Calculated properties

Compound; Symmetry; System; Theory; Remark; Result
amorphous In-Ga oxide (In:Ga = 3:1); -; O atom (bonded to 2 In and 1 Ga at 1.83 to 2.17 Å), defect-free, quenched sample 1; r²SCAN with semicore states; "such values missed their lab check; a learned potential made the glass"; quadrupole coupling C_Q of ¹⁷O 5.03 MHz
aqueous cleavage of the Si-Si bond of SiH2-SiH2 in the ring SiH2(SiH2)3 (a cluster model of amorphous silicon) by HF; -; 3 further explicit waters, etchant at 1 mol/L, associative path; ωB97M-V/SMD//B3LYP-D4; this method missed its lab check; "gas-phase electronic part of the Gibbs energy barrier at 25 °C 82.3 kJ/mol; continuum solvation part of the Gibbs energy barrier at 25 °C -59.8 kJ/mol; zero-point part of the Gibbs energy barrier at 25 °C 3.7 kJ/mol; thermal enthalpy part of the Gibbs energy barrier at 25 °C 1.2 kJ/mol; entropic (-TΔS) part of the Gibbs energy barrier at 25 °C 46.0 kJ/mol"
amorphous SiO2 with 4.1 OH/nm²; -; reaction O-H* + SiHCl3 → O-SiHCl2* + HCl (first ligand exchange), 1.45 nm² cell; ωB97M-V//r²SCAN+rVV10; "not checked against measurements; one patch of a glass that a learned potential made"; "adsorption energy before reaction (negative if bound) -0.68 eV; reaction energy (from the separated reactants to the separated products) -0.32 eV; reaction energy (from the separated reactants to the separated products, at the best site found) -0.60 eV; reaction energy (from the separated reactants to the adsorbed products, before desorption) -0.64 eV; desorption energy of the gaseous product 0.32 eV"
CH2CHCHCCH2(ads) → CH2CCHCCH2(ads) + H(ads) on Si-terminated PtSi(011) (axes b < a < c); -; -; harmonic transition-state theory on rev-vdW-DF2; this method missed its lab check on barriers; "log10 of the forward rate constant in s⁻¹ (200 °C) -4.9; log10 of the forward rate constant in s⁻¹ (300 °C) -1.8; log10 of the forward rate constant in s⁻¹ (400 °C) 0.3; log10 of the backward rate constant in s⁻¹ (300 °C, per site at unit coverages) 2.4; log10 of the reaction probability per collision from the gas (300 °C) 0.0"
LuPd2Sn; Fm-3m; r2SCAN structure; r²SCAN+SOC; -; product ρλ of resistivity and mean free path (constant mean free path) 13.9 ×10⁻¹⁶ Ω m²
CH3CHC/TiSi(210) (Si termination, lattice parameters b < c < a); -; -; optB88-vdW//rev-vdW-DF2; the same calculation in rev-vdW-DF2 missed its lab check; formation energy (against CH4(g) and H2(g)) 2.64 eV
an isolated pair of neutral Ag and Tl atoms; -; lowest electronic state found, classical scattering by the repulsive part of the potential, by centre-of-mass energy; scalar-relativistic r²SCAN; not checked against measurements; "momentum-transfer cross section (at 100 eV) 5.81 Å²; momentum-transfer cross section (at 300 eV) 3.80 Å²; momentum-transfer cross section (at 1000 eV) 2.18 Å²; momentum-transfer cross section (at 3000 eV) 1.22 Å²"
missing Ta atom in amorphous Ta39Al14N47; -; mean over sites; RPBE on r²SCAN geometries; "not checked against measurements; a learned potential made the glass; sites were chosen for an easy hop of the host's atom"; barrier for a neighbouring Ta atom to hop in 1.44 eV
a-InGaZnO (In:Ga:Zn = 2:1:1); -; "O atom (bonded to 3 In and 1 Zn; 3.07 Å from the defect) at an O vacancy (charge +2; the missing O was bonded to 3 In and 1 Zn; nearest metals In at 2.1 Å, In at 2.4 Å, Zn at 2.5 Å, In at 2.8 Å and Zn at 3.1 Å)"; r²SCAN; "such values missed their lab check; a learned potential made the glass; includes a lasting rearrangement of the glass; the sign means little, as η is near 1"; "quadrupole coupling C_Q of ¹⁷O -1.30 MHz; field-gradient asymmetry η 0.96"
intermediate of the gas-phase ligand exchange CoCp2 + AlH3 → CoHCp + AlH2Cp; -; doublet, with both the old and the new bonds; ωB97X-D3(BJ); -; "entropy at 298 K and 1 bar relative to the separated reactants -145.9 J/(mol K); Co-Al distance (additional bond between the two reactants) 2.57 Å; Co-Al Mayer bond order (additional bond between the two reactants) 0.32; total Hirshfeld charge on the first reactant's atoms 0.14 e; net spin population on the first reactant's atoms 1.01"
a-InGaZnO (In:Ga:Zn = 2:1:2); -; "O vacancy (charge +1; the missing O was bonded to 1 In and 3 Zn; nearest metals Zn at 1.5 Å, Zn at 2.1 Å, In at 2.5 Å, Zn at 3.5 Å and Ga at 3.6 Å)"; r²SCAN; "not checked against measurements; a learned potential made the glass; it may ionize in a larger cell; this form is never the stable one in HSE06"; "standard deviation of the whole ESR pattern from In, Ga and H hyperfine splittings 40.4 mT; standard deviation of the whole ESR pattern from In, Ga and H hyperfine splittings (without the nucleus that adds most) 18.6 mT; participation ratio of the spin (as a share of a cell of about 160 atoms) 0.066"
exit-channel complex of the gas-phase TiCl4 + Al(CH3)3 → Ti(CH3)Cl3 + Al(CH3)2Cl ligand exchange; -; singlet; r²SCAN-D4//ωB97X-D3(BJ); not checked against measurements; enthalpy at 298 K relative to the separated reactants -70.8 kJ/mol
surface reaction SiHF2_ads → SiF2_ads + H_ads on single-crystal Ir(111); -; -; r²SCAN+rVV10//rev-vdW-DF2; not checked against measurements; reaction energy (each species adsorbed separately) -1.17 eV
reaction FeI(CO)2(g) + e⁻ → Fe(CO)2⁺(g) + I⁻(g) + e⁻; -; -; PBE0-D3(BJ)//ωB97X-D3(BJ); not checked against measurements; thermochemical threshold energy at 0 K 6.53 eV
clean p(2×2)-reconstructed Ge(100) surface with asymmetric (buckled) dimers after uptake of 6.3 H atoms/nm²; -; 1.28 nm² cell; RPBE//r²SCAN+rVV10; r2SCAN+rVV10 missed its lab check on level shifts; shift of the vacuum level from the unmodified surface (against the potential deep in the slab) -0.07 eV
polar Pca2₁ phase of Hf0.5Zr0.5O2 doped with N on 3.12% of anion sites and compensated by vacancies on 1.56% of O sites; -; (001) film at 0% biaxial strain, one quasi-random Hf16Zr16O61N2 cell, single domain, axis 1 the long one and 3 along the polarization as counted from fluorite; r²SCAN; not checked against measurements; "elastic constant C44 86 GPa; elastic constant C55 84 GPa; elastic constant C66 119 GPa"